Relaxed structures from a DFT study of hexafluorobutadiene adsorbed on bare bixbyite Y2O3(111)

They can include metastable forms and reference structures, such as a clean host or a free molecule. Learned potentials proposed many of the starting structures, and made any amorphous part.

A slab (C4F6O72Y48), relaxed in r2SCAN+rVV10 with the first 40 atoms held:
130
Lattice="14.9658 0 0 -7.4829 12.9608 0 0 0 29" pbc="T T F"
O -0.028 6.558 5
O -1.793 9.699 5
O 1.81 9.658 5.001
O 3.585 6.307 5.317
O -3.818 6.697 5.316
O 0.222 12.912 5.317
O 9.199 3.11 5.449
O 7.665 6.412 5.45
O 10.955 0.029 5.457
O 5.573 3.434 5.451
O 2.027 3.454 5.459
O 9.457 9.473 5.458
Y 7.277 2.026 5.811
Y 9.565 5.29 5.811
Y 5.596 5.64 5.811
Y -0.003 8.639 5.75
Y -1.866 5.791 5.893
Y 3.393 8.45 5.894
Y -1.538 11.675 5.894
Y 11.103 2.109 6.04
Y 3.754 2.286 6.041
Y 1.62 5.535 6.039
Y 7.582 8.562 6.041
Y -3.504 8.785 6.039
Y 1.873 11.597 6.039
Y 0.318 2.337 6.259
Y -5.621 11.512 6.259
Y 5.294 12.068 6.259
O 1.976 0.774 6.368
O 13.301 1.325 6.368
O 7.161 10.857 6.368
O 5.379 0.816 6.641
O 11.563 4.25 6.64
O 5.496 7.889 6.642
O -0.355 4.382 6.806
O 3.86 10.463 6.805
O -3.515 11.072 6.805
O -1.696 7.598 7.076
O 1.743 7.694 7.076
O -0.058 10.624 7.076
O 7.555 2.275 7.972
O 5.699 5.282 7.966
O 9.213 5.403 7.97
O 10.999 1.893 8.213
O 3.618 2.477 8.217
O 7.821 8.581 8.211
O 0.278 2.109 8.437
O 2.003 5.121 8.356
O -4.037 8.658 8.361
O -5.804 11.656 8.446
O 2.036 12.134 8.354
O 5.508 12.161 8.446
Y 5.573 1.338 8.81
Y 13.139 1.406 8.827
Y 10.997 4.165 8.798
Y 5.841 7.453 8.823
Y 7.174 10.664 8.824
Y 2.118 0.884 8.867
Y -0.005 4.332 9.012
Y 7.485 4.32 9.004
Y -3.737 10.795 9.021
Y 3.734 10.791 9.014
Y 9.105 1.175 9.218
Y 3.969 4.497 9.184
Y 1.834 7.222 9.221
Y 9.388 7.302 9.209
Y -2.117 7.746 9.212
Y 0.308 10.925 9.2
O -0.291 6.499 9.625
O 1.978 9.451 9.582
O -1.681 9.939 9.604
O 12.928 3.502 9.673
O 5.457 9.472 9.681
O -3.461 12.954 9.698
O 7.136 0.059 9.818
O 11.334 6.154 9.812
O 3.97 6.732 9.837
O 5.775 3.237 10.033
O 9.278 3.36 10.043
O 7.418 6.356 10.038
O 13.287 0.973 10.993
O 1.62 1.06 11.017
O 7.553 10.977 10.966
O 0.288 4.162 11.221
O -3.965 10.517 11.231
O 3.626 11.131 11.225
O 3.439 4.37 11.309
O 9.47 0.733 11.382
O 9.58 7.827 11.373
O 1.664 7.332 11.584
O -1.959 7.848 11.698
O 0.319 10.739 11.662
Y 2.18 9.513 11.767
Y -1.856 10.073 11.786
Y -1.711 3.147 11.901
Y -0.291 6.265 11.858
Y 7.384 0.063 11.991
Y 11.197 6.374 11.984
Y 5.594 9.968 11.99
Y -3.975 12.819 11.998
Y 11.576 0.176 12.121
Y 1.985 2.991 12.113
Y 3.805 6.49 12.084
Y 9.037 9.891 12.144
Y 9.355 3.003 12.206
Y 5.438 3.356 12.202
Y 7.673 6.604 12.207
Y 7.513 12.848 12.231
O -2.085 5.154 12.515
O 5.771 5.525 12.546
O 7.308 2.217 12.572
O 11.369 2.329 12.65
O 9.381 5.205 12.562
O 4.003 8.591 12.565
O -1.978 12.12 12.572
O 3.852 1.947 12.669
O 7.262 8.683 12.704
O -5.685 11.874 13.029
O 5.681 11.932 13.002
O 0.074 2.164 13.323
F 0.716 5.766 13.979
C 1.667 4.622 14.069
F 2.895 5.365 14.194
C -0.143 2.072 14.619
F 13.48 2.324 14.884
F 0.038 0.756 15.02
C 1.39 4.029 15.382
C 0.636 2.938 15.586
F 1.873 4.649 16.474
F 0.398 2.571 16.845

A slab (C4F6O72Y48), relaxed in r2SCAN+rVV10 with the first 40 atoms held:
130
Lattice="14.9658 0 0 -7.4829 12.9608 0 0 0 29" pbc="T T F"
O -0.028 6.558 5
O -1.793 9.699 5
O 1.81 9.658 5.001
O 3.585 6.307 5.317
O -3.818 6.697 5.316
O 0.222 12.912 5.317
O 9.199 3.11 5.449
O 7.665 6.412 5.45
O 10.955 0.029 5.457
O 5.573 3.434 5.451
O 2.027 3.454 5.459
O 9.457 9.473 5.458
Y 7.277 2.026 5.811
Y 9.565 5.29 5.811
Y 5.596 5.64 5.811
Y -0.003 8.639 5.75
Y -1.866 5.791 5.893
Y 3.393 8.45 5.894
Y -1.538 11.675 5.894
Y 11.103 2.109 6.04
Y 3.754 2.286 6.041
Y 1.62 5.535 6.039
Y 7.582 8.562 6.041
Y -3.504 8.785 6.039
Y 1.873 11.597 6.039
Y 0.318 2.337 6.259
Y -5.621 11.512 6.259
Y 5.294 12.068 6.259
O 1.976 0.774 6.368
O 13.301 1.325 6.368
O 7.161 10.857 6.368
O 5.379 0.816 6.641
O 11.563 4.25 6.64
O 5.496 7.889 6.642
O -0.355 4.382 6.806
O 3.86 10.463 6.805
O -3.515 11.072 6.805
O -1.696 7.598 7.076
O 1.743 7.694 7.076
O -0.058 10.624 7.076
O 7.562 2.278 7.972
O 5.687 5.284 7.963
O 9.211 5.419 7.965
O 10.996 1.92 8.205
O 3.625 2.463 8.218
O 7.82 8.565 8.209
O 0.255 2.093 8.449
O 1.997 5.132 8.352
O -4.041 8.655 8.374
O 2.047 12.152 8.355
O 5.523 12.153 8.438
O -5.808 11.678 8.455
Y 5.606 1.312 8.841
Y 13.096 1.381 8.836
Y 10.986 4.19 8.78
Y 5.821 7.438 8.831
Y 7.177 10.648 8.803
Y 2.119 0.915 8.912
Y 0.026 4.324 8.992
Y 7.473 4.325 8.985
Y -3.75 10.8 9.028
Y 3.734 10.782 8.992
Y 9.121 1.196 9.226
Y 3.957 4.479 9.174
Y 1.829 7.276 9.234
Y 9.383 7.306 9.226
Y -2.107 7.741 9.219
Y 0.3 10.937 9.208
O 12.929 3.512 9.632
O 1.995 9.494 9.591
O -1.713 9.932 9.581
O 4.016 0.008 9.738
O -0.283 6.463 9.671
O 5.465 9.451 9.66
O 11.337 6.157 9.823
O 7.217 0.08 9.896
O 3.93 6.708 9.859
O 5.788 3.227 10.019
O 9.266 3.426 10.058
O 7.405 6.351 10.052
O 7.56 10.951 10.943
O 13.081 0.98 11.037
O 1.617 1.179 11.084
O 0.269 4.085 11.242
O 3.707 11.105 11.174
O 3.443 4.267 11.271
O -3.973 10.545 11.256
O 9.632 0.957 11.363
O 9.588 7.826 11.39
O 1.596 7.476 11.546
O 0.248 10.682 11.526
O -1.933 7.829 11.73
Y -1.639 3.15 11.762
Y 2.177 9.627 11.841
Y -1.861 10.079 11.773
Y -0.207 6.239 11.889
Y 11.22 6.389 11.991
Y 5.606 9.886 11.965
Y -3.95 12.853 12.039
Y 3.643 6.444 12.104
Y 0.106 12.899 12.129
Y 9.241 3.031 12.206
Y 5.428 3.332 12.183
Y 7.638 6.584 12.221
Y 9.041 9.902 12.158
Y 7.457 12.835 12.158
Y 2.001 3.068 12.298
Y 3.952 12.896 12.291
O 7.318 2.202 12.549
O -2.076 5.105 12.499
O 3.983 8.551 12.549
O 9.384 5.204 12.591
O 5.705 5.502 12.556
O -1.91 12.155 12.56
O 7.28 8.659 12.715
O 3.828 1.976 12.787
O 5.707 11.836 13.007
O -5.724 11.92 13.01
O 11.502 2.386 13.105
F 1.836 5.315 13.177
F 2.019 11.94 13.242
O -0.332 1.93 13.343
C 11.388 2.471 14.4
C -0.303 2.603 14.45
F 0.961 3.127 14.684
F 10.075 2.287 14.783
C -1.261 2.964 15.322
C 12.29 2.658 15.379
F -0.872 3.766 16.341
F 11.812 2.642 16.645
